Computed values

hexagonal Sb2Te [P-3m1], electrons / r2SCAN with spin–orbit coupling (remark: The undoped crystal's own electrons and holes change the coefficient by 10 μV/K or more up to 10¹⁹ per cm³ at 300 K, up to 10²⁰ at 600 K and up to 10²⁰ at 900 K, and the second set's often at heavier doping and lower temperature too. Those values, of which some even have their sign reversed, hang on the gap, and on giving electrons and holes the same relaxation time. r2SCAN usually makes a gap too narrow) / S (300 K, doping 1e+18 cm⁻³) 26 μV/K / S (300 K, doping 1e+19 cm⁻³) -101 μV/K / S (300 K, doping 1e+20 cm⁻³) -148 μV/K / S (300 K, doping 1e+21 cm⁻³) -37 μV/K